First-principles data

InGa2P3 (110) surface [Cmc21], film thickness 3.9 Å
functional: PBEsol+D3
remark: doubtful: it includes the strain energy of another functional's geometry
specific surface energy: 0.7 J m-2

LiLa2TaO6 (010) surface [P21/c], film thickness 8.6 Å
functional: vdW-DF-cx
remark: doubtful: it includes the strain energy of another functional's geometry
specific surface energy: 1.4 J m-2